Simulation summary

a-InGaZnO₄ model prepared by cooling at 3 K/ps, Ga atom (bonded to 4 O; 3.72 Å from the defect) at an O vacancy (charge 0; the missing O was bonded to 1 Ga and 2 Zn; nearest metals Ga at 1.4 Å, Zn at 1.8 Å, Zn at 1.9 Å, Ga at 2.9 Å and Ga at 3.0 Å) by r²SCAN (remark: not checked against measurements; a learned potential made the glass; with the core hole its sign may differ) -> Ga 1s binding energy shift without final-state effects, relative to the Ga average in the defect-free film -0.07 eV, Ga 1s BE shift (initial state only, same atom, defective minus pristine) -0.01 eV